Computed values

Mg-Mn-Ru-Al compound Mg₄Mn₃RuAl₄ (Immm, #71)
functional: PBEsol
ΔE_mix vs. Pmmm MgRuAl and Pmmm MgMnAl: -13.01 meV per atom
Poisson's ratio (Voigt–Reuss–Hill average): 0.228
longitudinal acoustic velocity (polycrystalline average): 6.206 km/s
isotropic aggregate V_S: 3.683 km/s
Θ_D (elastic): 462.4 K

indium aluminum antimonide (InAl₃Sb₄) (P3m1, #156), (112̄0) plane strained biaxially by +1%
functional: PBEsol
average volume per atom: 30.8 Å3/atom

In₃SbP₃As (Amm2, #38)
functional: HSE06
average volume per atom: 25.7 Å3/atom

Ni-Ag-In compound NiAgIn₄ (P4/mmm, #123)
functional: r2SCAN+rVV10
electronic DOS in a window of about ±0.2 eV centered on the Fermi energy: 0.352 states/eV per atom

Hf-Zr-Ir-Pt compound Hf₂ZrIr₆Pt₃ (C2/m, #12)
functional: SCAN+rVV10
average volume per atom: 14.9 Å3/atom

L12 Pt₃In (Pm3̄m, #221), uniaxial ε_[111] = +2.25%, ε_⊥ = 0
functional: optB88-vdW
electronic DOS in a window of about ±0.2 eV centered on the Fermi energy: 0.837 states/eV per atom
mean magnitude of the group velocity on the Fermi surface: 3.649 10⁵ m/s
total energy per atom referenced to zero strain: 7.600 meV per atom
tension-positive uniaxial stress: 5.994 GPa

TlMgInI2Br4 (C2)
functional: r2SCAN
harmonic average of the effective mass of holes over crystal directions: 0.918 m₀

SnCd₄Se₄Te (R3m, #160)
functional: rVV10
electronic DOS in a window of about ±0.2 eV centered on the Fermi energy: 0.145 states/eV per atom

TiRuTe (F-43m)
functional: evGW0@r2SCAN
calculated minimum direct band gap: 1.329 eV

Ti2TaSn (Fm-3m)
functional: LAK
electronic DOS in a window of about ±0.2 eV centered on the Fermi energy: 0.836 states/eV per atom
mean magnitude of the group velocity on the Fermi surface: 3.025 10⁵ m/s

Hf₃ZrCN₃ (Pm3̄m, #221)
functional: r2SCAN
remark: without LO-TO splitting
ω_max(Γ): 571 cm⁻¹

AlIn3N2PAs (P1), -3% uniaxial strain along [001]
functional: TASK
calculated minimum direct band gap: 1.215 eV

Sr₃Sc₂Li₂O₅Se₂ (I4/mmm, #139)
functional: MACE-MPA-0 (machine-learned potential)
remark: without LO-TO splitting
ω_max(Γ): 698 cm⁻¹

Na2CaSnSTe3 (Cm), +3% biaxial strain in the (100) plane, other dimensions held
functional: PBEsol
calculated minimum direct band gap: 0.966 eV

MgPt2Ga (P4/mmm)
functional: PET-OMat-S (machine-learned potential)
Hill-averaged shear modulus G_H: 58.92 GPa
polycrystalline Young's modulus (Hill): 156.0 GPa
elastic tensor component C11: 212.2 GPa
elastic tensor component C12: 118.4 GPa
elastic tensor component C13: 115.2 GPa
elastic tensor component C33: 206.2 GPa

CoNiAl2 (Cm)
functional: HSEsol
electronic DOS in a window of about ±0.2 eV centered on the Fermi energy: 0.328 states/eV per atom
mean magnitude of the group velocity on the Fermi surface: 5.312 10⁵ m/s